{"formula": "triclinic C₈H₉NTe", "sg": "P1̄", "xc": "r2SCAN+rVV10", "remark": "doubtful: it includes the strain energy of another functional's geometry", "ΔHf [eV atom⁻¹]": -0.02}
{"formula": "hexagonal TaAu₅", "sg": "P6̄2m", "xc": "HSE06", "remark": "doubtful: it includes the strain energy of another functional's geometry", "ΔHf [eV atom⁻¹]": -0.01}
{"formula": "MoAg4", "sg": "I4/mmm", "xc": "TM", "remark": "doubtful: it includes the strain energy of another functional's geometry", "ΔHf [eV atom⁻¹]": 0.24}
{"formula": "tetragonal ScInB₂N₄", "sg": "P4/mmm", "xc": "RPA@r2SCAN", "ΔHf [eV atom⁻¹]": 0.66}
{"formula": "rhombohedral CsTaH₆", "sg": "R3̄", "xc": "r2SCAN", "ΔHf [eV atom⁻¹]": 0.39}
{"formula": "PbAs2O2F8", "sg": "P-1", "xc": "HSE06", "remark": "doubtful: it includes the strain energy of another functional's geometry", "ΔHf [eV atom⁻¹]": -1.92}
{"formula": "trigonal PbSi₅C₃Ge₃", "sg": "P3m1", "xc": "PBEsol", "ΔHf [eV atom⁻¹]": 0.24}
{"formula": "triclinic Pt₂Ni₂AgRu₃", "sg": "P1", "xc": "PET-OMat-S (machine-learned potential)", "ΔHf [eV atom⁻¹]": 0.19}
{"formula": "HgSnZn2Te4", "sg": "C2/m", "xc": "MACE-MPA-0 (machine-learned potential)", "ΔHf [eV atom⁻¹]": -0.20}
{"formula": "monoclinic Zn₄PbGeO₈", "sg": "C2/m", "xc": "PBEsol", "ΔHf [eV atom⁻¹]": -1.41}
{"formula": "monoclinic SiS₂", "sg": "C2/m", "expt.": "SiS2 (Ibam): formation enthalpy -250.6 kJ/mol (298 K)", "xc": "rev-vdW-DF2", "ΔHf [eV atom⁻¹]": -0.57}
{"formula": "orthorhombic Cu₂ZnGeTe₄", "sg": "Ama2", "xc": "HSE06", "remark": "doubtful: it includes the strain energy of another functional's geometry", "ΔHf [eV atom⁻¹]": -0.22}